{"formula": "a-InGaZnO4 (low density, 5.24 g/cc)", "case": "In atom (neighbours O at 2.01, 2.02, 2.11 and 2.12 Å; nearest metal Ga at 3.24 Å; 2.64 Å from the defect) at interstitial H (charge +1; as a hydroxyl; nearest metals Zn at 2.4 Å, In at 2.6 Å, In at 2.9 Å, In at 3.1 Å and Ga at 3.2 Å)", "xc": "LAK on r2SCAN geometries", "remark": "such values missed their lab check, which had only other elements; a learned potential made the glass; the sign means little, as η is near 1", "QCC C_Q for In-115 [MHz]": 253, "electric-field-gradient (EFG) asymmetry η": 0.96}
{"formula": "In-Ga-Zn oxide (amorphous, 1:1:4 metal atomic ratio)", "case": "In atom (bonded to 5 O at 2.05 to 2.15 Å), non-defective cell, melt-quench realization 1", "xc": "HSE06 on r2SCAN geometries", "remark": "such values missed their lab check, which had only other elements; a learned potential made the glass", "QCC C_Q for In-115 [MHz]": 220}
{"formula": "In-Ga-Zn oxide (amorphous, 3:1:1 metal atomic ratio)", "case": "In atom (bonded to 5 O; to 6 O without the defect; 2.63 Å from the defect) at interstitial H (charge +1; as a hydroxyl; nearest metals Ga at 2.6 Å, In at 2.6 Å, In at 2.6 Å, In at 3.0 Å and Zn at 3.2 Å)", "xc": "HSE06 on r2SCAN geometries", "remark": "such values missed their lab check, which had only other elements; a learned potential made the glass", "QCC C_Q for In-115 [MHz]": -286}
{"formula": "In-Ga-Zn oxide (amorphous, 1:3:2 metal atomic ratio)", "case": "In atom (bonded to 5 O; 3.99 Å from the defect) at an O vacancy (charge 0; the missing O was bonded to 1 In, 1 Ga and 1 Zn; nearest metals Ga at 1.4 Å, Zn at 1.6 Å, In at 2.4 Å, Ga at 3.1 Å and In at 3.4 Å)", "xc": "HSE06 on r2SCAN geometries", "remark": "such values missed their lab check, which had only other elements; a learned potential made the glass", "QCC C_Q for In-115 [MHz]": 203}
{"formula": "amorphous In-Zn-O with In:Zn = 5:1", "case": "In atom (bonded to 6 O; 3.23 Å from the defect) at interstitial H (charge -1; as H on metal; nearest metals In at 1.9 Å, In at 2.0 Å, In at 2.2 Å, In at 3.2 Å and Zn at 3.3 Å)", "xc": "LAK on r2SCAN geometries", "remark": "such values missed their lab check, which had only other elements; a learned potential made the glass; usually not the lowest form at this charge", "QCC C_Q for In-115 [MHz]": -330}
{"formula": "amorphous In-Ga-Zn oxide (In:Ga:Zn = 1:2:1)", "case": "In atom (bonded to 5 O at 2.05 to 2.15 Å), defect-free, quenched sample 1", "xc": "r2SCAN with semicore states", "remark": "such values missed their lab check, which had only other elements; a learned potential made the glass", "QCC C_Q for In-115 [MHz]": 81}
{"formula": "amorphous In-Ga-O with In:Ga = 3:1", "case": "In atom (bonded to 6 O; 2.70 Å from the defect) at interstitial H (charge +1; as a hydroxyl; nearest metals In at 2.5 Å, In at 2.7 Å, In at 2.7 Å, In at 2.9 Å and In at 3.0 Å)", "xc": "r2SCAN", "remark": "such values missed their lab check, which had only other elements; a learned potential made the glass; includes a lasting rearrangement of the glass; the sign means little, as η is near 1", "QCC C_Q for In-115 [MHz]": -249, "electric-field-gradient (EFG) asymmetry η": 0.98}
{"formula": "In-Ga-Zn oxide (amorphous, 10:1:1 metal atomic ratio)", "case": "In atom (bonded to 4 O; 2.94 Å from the defect) at interstitial H (charge +1; as a hydroxyl; nearest metals In at 2.5 Å, In at 2.7 Å, Zn at 2.7 Å, In at 2.9 Å and In at 3.1 Å)", "xc": "r2SCAN", "remark": "such values missed their lab check, which had only other elements; a learned potential made the glass", "QCC C_Q for In-115 [MHz]": -72, "electric-field-gradient (EFG) asymmetry η": 0.41}
{"formula": "In-Ga-Zn oxide (amorphous, 3:1:2 metal atomic ratio)", "case": "In atom (bonded to 5 O; to 6 O without the defect; 2.37 Å from the defect) at an O vacancy (charge 0; the missing O was bonded to 4 In; nearest metals In at 1.7 Å, In at 2.1 Å, In at 2.2 Å, In at 2.4 Å and Ga at 3.4 Å)", "xc": "HSE06 on r2SCAN geometries", "remark": "such values missed their lab check, which had only other elements; a learned potential made the glass; includes a lasting rearrangement of the glass", "QCC C_Q for In-115 [MHz]": 176}
{"formula": "In-Ga-Zn oxide (amorphous, 1:1:2 metal atomic ratio)", "case": "In atom (neighbours O at 2.14, 2.22, 2.27, 2.37 and 2.45 Å; H at 1.81 Å; nearest metal Zn at 3.09 Å; 1.81 Å from the defect) at an O vacancy holding one H (charge -1; as H on metal; the missing O was bonded to 2 In and 2 Zn; nearest metals Zn at 1.6 Å, In at 1.9 Å, Zn at 2.3 Å, In at 2.8 Å and Zn at 3.5 Å)", "xc": "r2SCAN", "remark": "such values missed their lab check, which had only other elements; a learned potential made the glass; metals trap two of the electrons, and in HSE06 such forms are almost never as stable as charge +1", "QCC C_Q for In-115 [MHz]": -323, "electric-field-gradient (EFG) asymmetry η": 0.83}
{"formula": "In-Ga-Zn oxide (amorphous, 2:1:2 metal atomic ratio)", "case": "In atom (bonded to 6 O; 2.61 Å from the defect) at an O vacancy (charge 0; the missing O was bonded to 2 In and 2 Zn; nearest metals Zn at 1.6 Å, Zn at 1.7 Å, In at 1.9 Å, In at 2.6 Å and Ga at 3.4 Å)", "xc": "HSE06 on r2SCAN geometries", "remark": "such values missed their lab check, which had only other elements; a learned potential made the glass", "QCC C_Q for In-115 [MHz]": -245}
{"formula": "In-Ga-Zn oxide (amorphous, 2:1:3 metal atomic ratio)", "case": "In atom (bonded to 6 O; 3.63 Å from the defect) at an O vacancy holding two H (charge +2; as one H on metal and a hydroxyl; the missing O was bonded to 1 In and 2 Zn; nearest metals Zn at 1.9 Å, In at 2.2 Å, Zn at 2.4 Å, In at 3.1 Å and Zn at 3.6 Å)", "xc": "LAK on r2SCAN geometries", "remark": "such values missed their lab check, which had only other elements; a learned potential made the glass", "QCC C_Q for In-115 [MHz]": -163}
{"formula": "In-Ga-Zn oxide (amorphous, 1:3:6 metal atomic ratio)", "case": "In atom (bonded to 5 O at 2.05 to 2.25 Å), non-defective cell, melt-quench realization 2", "xc": "r2SCAN", "remark": "such values missed their lab check, which had only other elements; a learned potential made the glass; the sign means little, as η is near 1", "QCC C_Q for In-115 [MHz]": 178, "electric-field-gradient (EFG) asymmetry η": 0.99}
{"formula": "amorphous In-Ga-O with In:Ga = 2:1", "case": "In atom (bonded to 5 O; 2.99 Å from the defect) at interstitial H (charge -1; as H on metal; nearest metals In at 1.9 Å, In at 1.9 Å, In at 2.8 Å, In at 3.0 Å and In at 3.3 Å)", "xc": "r2SCAN", "remark": "such values missed their lab check, which had only other elements; a learned potential made the glass; usually not the lowest form at this charge; includes a lasting rearrangement of the glass", "QCC C_Q for In-115 [MHz]": -129, "electric-field-gradient (EFG) asymmetry η": 0.29}
{"formula": "amorphous In-Zn-O with In:Zn = 2:1", "case": "In atom (bonded to 4 O at 2.01 to 2.09 Å), non-defective cell, melt-quench realization 2", "xc": "LAK on r2SCAN geometries", "remark": "such values missed their lab check, which had only other elements; a learned potential made the glass", "QCC C_Q for In-115 [MHz]": -202}
{"formula": "amorphous In-Ga-Zn oxide (In:Ga:Zn = 2:3:1)", "case": "In atom (bonded to 5 O; 3.86 Å from the defect) at an O vacancy holding two H (charge +2; as one H on metal and a hydroxyl; the missing O was bonded to 1 In and 2 Ga; nearest metals Ga at 2.0 Å, In at 2.0 Å, Ga at 2.5 Å, Zn at 3.5 Å and Ga at 3.5 Å)", "xc": "LAK on r2SCAN geometries", "remark": "such values missed their lab check, which had only other elements; a learned potential made the glass", "QCC C_Q for In-115 [MHz]": 207}
{"formula": "In-Ga-Zn oxide (amorphous, 2:2:1 metal atomic ratio)", "case": "In atom (bonded to 5 O; 3.07 Å from the defect) at interstitial H (charge +1; as a hydroxyl; nearest metals In at 2.4 Å, In at 2.6 Å, Ga at 2.7 Å, In at 3.1 Å and In at 3.3 Å)", "xc": "HSE06 on r2SCAN geometries", "remark": "such values missed their lab check, which had only other elements; a learned potential made the glass; includes a lasting rearrangement of the glass", "QCC C_Q for In-115 [MHz]": -190}
{"formula": "In-Ga-Zn oxide (amorphous, 2:1:1 metal atomic ratio)", "case": "In atom (bonded to 6 O; 2.66 Å from the defect) at an O vacancy holding two H (charge +2; as one H on metal and a hydroxyl; the missing O was bonded to 3 In; nearest metals In at 1.9 Å, In at 2.1 Å, In at 2.3 Å, In at 3.1 Å and Ga at 3.3 Å)", "xc": "LAK on r2SCAN geometries", "remark": "such values missed their lab check, which had only other elements; a learned potential made the glass", "QCC C_Q for In-115 [MHz]": 270}
{"formula": "amorphous In-Ga-O with In:Ga = 1:1", "case": "In atom (bonded to 5 O; 2.57 Å from the defect) at an O vacancy (charge 0; the missing O was bonded to 3 In; nearest metals In at 1.7 Å, In at 1.9 Å, In at 2.6 Å, Ga at 3.4 Å and Ga at 3.5 Å)", "xc": "r2SCAN", "remark": "such values missed their lab check, which had only other elements; a learned potential made the glass", "QCC C_Q for In-115 [MHz]": 245, "electric-field-gradient (EFG) asymmetry η": 0.83}
{"formula": "amorphous In-Zn oxide (In:Zn = 1:1)", "case": "In atom (bonded to 5 O; 3.89 Å from the defect) at an O vacancy holding one H (charge +1; as H on metal; the missing O was bonded to 1 In and 3 Zn; nearest metals Zn at 1.9 Å, Zn at 2.0 Å, Zn at 2.2 Å, In at 2.4 Å and Zn at 3.0 Å)", "xc": "LAK on r2SCAN geometries", "remark": "such values missed their lab check, which had only other elements; a learned potential made the glass", "QCC C_Q for In-115 [MHz]": 164}
{"formula": "amorphous In2O3", "case": "In atom (bonded to 5 O at 2.02 to 2.60 Å), defect-free, quenched sample 1", "xc": "r2SCAN", "remark": "such values missed their lab check, which had only other elements; a learned potential made the glass; the sign means little, as η is near 1", "QCC C_Q for In-115 [MHz]": -315, "electric-field-gradient (EFG) asymmetry η": 0.98}
{"formula": "In-Ga-Zn oxide (amorphous, 5:1:3 metal atomic ratio)", "case": "In atom (neighbours O at 2.14, 2.20, 2.21, 2.29 and 2.34 Å; H at 1.81 Å; nearest metal Zn at 2.96 Å; 1.81 Å from the defect) at interstitial H (charge -1; as H on metal; nearest metals In at 1.8 Å, In at 2.3 Å, In at 2.4 Å, Zn at 2.7 Å and In at 3.4 Å)", "xc": "LAK on r2SCAN geometries", "remark": "such values missed their lab check, which had only other elements; a learned potential made the glass; usually not the lowest form at this charge; includes a lasting rearrangement of the glass; the sign means little, as η is near 1", "QCC C_Q for In-115 [MHz]": 205, "electric-field-gradient (EFG) asymmetry η": 0.92}
{"formula": "In-Ga-Zn oxide (amorphous, 3:2:1 metal atomic ratio)", "case": "In atom (bonded to 5 O; 2.55 Å from the defect) at interstitial H (charge -1; as a hydroxyl; nearest metals In at 2.6 Å, In at 2.7 Å, In at 2.9 Å, In at 2.9 Å and Ga at 3.2 Å)", "xc": "LAK on r2SCAN geometries", "remark": "such values missed their lab check, which had only other elements; a learned potential made the glass; it may ionize in a larger cell; metals trap two of the electrons, and in HSE06 such forms are almost never as stable as charge +1; the sign means little, as η is near 1", "QCC C_Q for In-115 [MHz]": 130}
{"formula": "amorphous In-Ga-Zn oxide (In:Ga:Zn = 5:1:6)", "case": "In atom (bonded to 5 O at 2.07 to 2.19 Å), defect-free, quenched sample 3", "xc": "HSE06 on r2SCAN geometries", "remark": "such values missed their lab check, which had only other elements; a learned potential made the glass", "QCC C_Q for In-115 [MHz]": 164}